DFT results

With HSE06+D3(BJ), we obtain for an ultrathin sheet of ordered NiTe$_{0.5}$Se$_{1.5}$ (space group R$\bar{3}$m, rhombohedral) (2 layers) a calculated energy gap of 0.0 eV.

With HSE06, we obtain for CrN$_{4}$NbTi$_{2}$ (space group P2/m, monoclinic) a maximum site-projected spin moment of 2.607 Bohr magnetons.

Calculations on the (110) surface of WAs2 (space group Cmc21) (12.6 Å film) with r2SCAN yield an average nearest-neighbor distance of 2.448 Å, an extent of the slab's atomic coordinates along the surface normal of 11.49 Å and a smallest interatomic separation of 2.368 Å.

With PBEsol, we obtain for the point defect Ti$_\text{Co}$ in Co$_{3}$Si (space group P6$_{3}$/mmc, hexagonal) (1 in 18) a substitution energy E$_{sub}$ of -0.8 eV.

Experimentally, O8U3 (Amm2) has a formation enthalpy of -854.4 kcal/mol (298 K, combustion calorimetry). Calculations on O$_{8}$U$_{3}$ (space group P$\bar{3}$1m, trigonal) with HSE06 (remark: doubtful: it includes the strain energy of another functional's geometry) yield a formation enthalpy of -3.1 eV per atom.

Calculations on ordered Sn$_{0.8}$Ge$_{0.2}$Te(110) surface (space group I4, tetragonal) (13.9 Å film) with PBEsol yield a calculated minimum direct band gap of 0.653 eV.

With HISS, we obtain for Cu5Sn (space group R32) a volume of 14 Å3/atom.

With r2SCAN+D3(BJ)-ATM, we obtain for O$_{2}$RbSb(001) surface (space group C2/c, monoclinic) (4.7 Å film) a calculated energy gap of 2.7 eV.

Experiment gives Mo2C (phase not stated) a work function of 4.74 eV. With HISS, we obtain for the (11-20) surface of Mo2C (space group R-3m) (7.4 Å film) a work function φ of 4.0 eV.

With r2SCAN, we obtain for the point defect Cd$_\text{Mg}^{0}$ in ordered Mg$_{0.25}$Cd$_{0.5}$Zn$_{0.25}$O (space group P2/m, monoclinic) (32-atom cell) an average nearest-neighbor outward relaxation at the defect site of 0.127 Å and a maximum host-atom displacement Δr$_{max}$ of 0.131 Å.

Calculations on the point defect Sb$_\text{Pb}$ (site 3 of 4) in Pb$_{4}$Se$_{2}$SnTe$_{3}$ (space group Fmm2, orthorhombic) (1 in 12) with MACE-MPA-0 (machine-learned potential) (remark: doubtful) yield a substitution energy E$_{sub}$ of 1.0 eV.

With PBEsol, we obtain for Al$_{3}$HfPd$_{4}$(11$\bar{2}$0) surface (space group R$\bar{3}$m, rhombohedral) (4.4 Å film) an electronic density of states near the Fermi level (within about 0.2 eV) of 0.596 states/eV per atom.